Within r2SCAN+rVV10, Be/Sn co-substituted AlN in the layered hexagonal phase, kept flat, with cation-site fractions of 8.33% and 8.33%, respectively (stress-free, one quasi-random Al40Be4Sn4N48 cell) is found to have a cell volume normalized per cation site of 19.97 Å^3 and a c-to-a ratio of 1.302. the product complex of the gas-phase protolysis Rh(EtCp)(CO)2 + CH3OH → Rh(CH3O)(CO)2 + EtCpH (singlet; EtCpH: 1-ethylcyclopentadiene) was studied in r2SCAN-D4//ωB97X-D3(BJ) (remark: not checked against measurements), where its ΔH(298 K) relative to separated reactants equals 51.8 kJ mol⁻¹.